Computed values

When an O atom (bonded to 2 In and 1 Ga; to 3 In and 1 Ga without the defect; 2.33 Å from the defect) at interstitial H (charge -1; as a hydroxyl; nearest metals Zn at 2.4 Å, Ga at 2.5 Å, In at 2.5 Å, In at 2.8 Å and Ga at 3.2 Å) in low-density amorphous InGaZnO4 (5.53 g/cm³) is calculated with LAK on r2SCAN geometries (remark: such values missed their lab check; a learned potential made the glass; metals trap two of the electrons, and in HSE06 such forms are almost never as stable as charge +1; includes a lasting rearrangement of the glass), the ¹⁷O quadrupole coupling C_Q (eQV_zz/h) is 2.39 MHz. When the reaction Hf(NEtMe)4 → Hf(NEtMe)3* + NEtMe* (dissociative adsorption) on bare α-quartz SiO2(0001), closed by siloxane bridges (A = 1.44 nm² per surface cell) is calculated with ωB97M-V//r2SCAN+rVV10 (remark: not checked against measurements; may be largely strain), the product energy referenced to the separated reactants is 2.18 eV. We ran one-shot HSE06 on r2SCAN+rVV10 orbitals and geometries on a free-standing (110) film of 8 cation layers cut from polar orthorhombic (Pca21) HfO2 (polar axis c, with 1 NH3 taken up on each face per 36 Å² cell) (remark: this method missed its lab check; sensitive to the arrangement of H; the k-mesh can miss a band edge) and found that its average bulk-referenced IP of the two surfaces is 7.08 eV. When the reaction Ru(Me-amd)2(CO)2* → Ru(Me-amd)2(CO)* + CO* on Ru(10-15) (Me-amd: N,N'-dimethylacetamidinate) is calculated with rev-vdW-DF2 (remark: this method missed its lab check; DFT didn't follow the whole path), the forward barrier E_a,fwd, referenced to the adsorbed reactant is 0.45 eV and the E_TS − E(gas-phase reactant) is -5.22 eV.